Calculated properties

| Compound | Symmetry | Theory | Result |
|---|---|---|---|
| Rb2VTe3 | No. 2 | r²SCAN+rVV10 | effective hole mass along a direction 3° from the a axis 3.5 m_e; hole effective mass at 11° from [1−1−1] 12 m_e; hole effective mass at 22° from [01−1] 18 m_e |
| lanthanum phosphate (LaPO4) | No. 180 | DFT (r2SCAN) | valence-band hole effective mass within the ab plane 5.3 m_e; hole effective mass along c 5.2 m_e |
| iron(II) titanate (FeTiO3) | No. 63 | r²SCAN+U | m_h* (∥ a) 17 m_e; hole effective mass along c 18 m_e |
| C28H30N4NiO8 | No. 2 | r²SCAN+rVV10 | hole effective mass at 2° from [101] 17 m_e |
| C26H26Br2N4O2 | P-1 | r²SCAN+rVV10 | effective hole mass along a direction 2° from the a axis 2.4 m_e; m_h* (7° from b) 44 m_e |
| C4H5CuN2S3 | P21/c | r²SCAN+rVV10 | effective hole mass along a direction 9° from the a axis 0.70 m_e; hole effective mass along the b axis 3.1 m_e; hole effective mass at 9° from the normal to the ab plane 5.4 m_e |
| SnTeO4 | No. 30 | DFT (r2SCAN) | hole effective mass along the b axis 0.68 m_e; hole effective mass along c 2.2 m_e; m_h* (∥ a) 5.4 m_e |
| Fr3Bi2Cl9 | No. 164 | r²SCAN+rVV10 | valence-band hole effective mass within the ab plane 2.9 m_e; hole effective mass along c 0.70 m_e |
| Cs2Ac2USe6 | No. 12 | r²SCAN+rVV10 | hole effective mass along the b axis 3.6 m_e; m_h* (∥ a) 4.9 m_e |
| BaMn(BO3)2 | No. 148 | r²SCAN+U | valence-band hole effective mass within the ab plane 4.8 m_e; hole effective mass along c 4.3 m_e |
| Ni3Mn3Te2O16 | No. 8 | r²SCAN+U | hole effective mass along the b axis 2.4 m_e; m_h* (∥ a) 2.9 m_e |
| Zn2GeTe4 | No. 121 | r²SCAN+rVV10 | valence-band hole effective mass within the ab plane 0.58 m_e; hole effective mass along c 0.57 m_e |
| MnTiVSe4 | Cm | DFT (r2SCAN) | hole effective mass along the b axis 1.6 m_e; hole effective mass at 6° from the c axis 4.2 m_e; hole effective mass at 6° from the a* axis 5.9 m_e |
| Na2PbGeCl6 | No. 146 | r²SCAN+rVV10 | valence-band hole effective mass within the ab plane 1.1 m_e; hole effective mass along c 1.4 m_e |
| bayerite aluminum hydroxide | - | r²SCAN+rVV10 | hole effective mass along [101] 5.2 m_e; hole effective mass along the b axis 9.6 m_e; hole effective mass at 3° from [10−1] 10 m_e |
| Li3OsH7 | Cm | DFT (r2SCAN) | m_h* (∥ a) 3.5 m_e; hole effective mass along the b axis 6.0 m_e |
| RhSnTe | No. 14 | DFT (r2SCAN) | hole effective mass at 12° from the a* axis 0.17 m_e; hole effective mass perpendicular to that direction 0.48 m_e |
| HfZrO4 | I41md | DFT (r2SCAN) | valence-band hole effective mass within the ab plane 1.9 m_e; hole effective mass along c 2.1 m_e |
| Ca3F7 | No. 12 | DFT (r2SCAN) | hole effective mass at 17° from [101] 3.2 m_e; hole effective mass along the b axis 4.0 m_e; hole effective mass at 5° from [10−1] 14 m_e |
| painite (CaAl9ZrO15(BO3)) | - | DFT (r2SCAN) | valence-band hole effective mass within the ab plane 6.7 m_e; hole effective mass along c 17 m_e |
| TlCdAsBr6 | No. 149 | r²SCAN+rVV10 | valence-band hole effective mass within the ab plane 1.8 m_e; hole effective mass along c 1.5 m_e |
| Na3Cd2SbS6 | No. 12 | DFT (r2SCAN) | hole effective mass along the b axis 1.0 m_e; effective hole mass along a direction 5° from the a axis 1.4 m_e; hole effective mass at 5° from the normal to the ab plane 4.5 m_e |
| C14H23NOSi | No. 2 | r²SCAN+rVV10 | effective hole mass along a direction 19° from the a axis 1.6 m_e; hole effective mass at 11° from [110] 2.4 m_e |
| KTaV2O8 | No. 62 | DFT (r2SCAN) | hole effective mass along the b axis 8.0 m_e; hole effective mass along c 11 m_e; m_h* (∥ a) 16 m_e |
| BaPt2S3 | No. 92 | DFT (r2SCAN) | valence-band hole effective mass within the ab plane 4.3 m_e; hole effective mass along c 30 m_e |
| NaSr3BiO6 | R-3c | DFT (r2SCAN) | valence-band hole effective mass within the ab plane 3.6 m_e; hole effective mass along c 2.9 m_e |
| Cs4Zr3Se14 | No. 15 | r²SCAN+rVV10 | hole effective mass at 18° from the a* axis 0.66 m_e; hole effective mass at 18° from the c axis 4.3 m_e; hole effective mass along the b axis 6.0 m_e |
| CaMo3O(PO4)3 | No. 11 | r²SCAN+U | hole effective mass along the b axis 1.3 m_e |
| Pu2BrCl8 | No. 2 | r²SCAN+rVV10 | hole effective mass along [110] 5.2 m_e; hole effective mass at 12° from [1−10] 11 m_e |
| AgIn5Te4Se4 | No. 111 | r²SCAN+rVV10 | valence-band hole effective mass within the ab plane 0.61 m_e; hole effective mass along c 13 m_e |
| C10H13N5O4 | P21 | r²SCAN+rVV10 | hole effective mass along the b axis 5.8 m_e |
| FeInO3 | No. 148 | r²SCAN+U | valence-band hole effective mass within the ab plane 3.1 m_e |